Within DFT-r2SCAN, an O atom (bonded to 2 In and 1 Ga; to 1 In, 1 Ga and 1 Zn without the defect; 3.19 Å from the defect) at an O vacancy (charge +2; the missing O was bonded to 2 In and 2 Zn; nearest metals In at 2.0 Å, Zn at 2.2 Å, Zn at 2.3 Å, Ga at 3.4 Å and Ga at 3.8 Å) in a-InGaZnO4 at a low density of 5.24 g/cm³ (remark: not checked against measurements; a learned potential made the glass; includes a lasting rearrangement of the glass; without the cell's charged background, about 0.2 eV higher per unit of positive charge; with the core hole its sign may differ) is found to have an initial-state O 1s binding-energy shift (relative to its element's mean in the defect-free film) of 0.01 eV and an initial-state O 1s binding-energy shift (relative to the same atom without the defect) of 0.42 eV.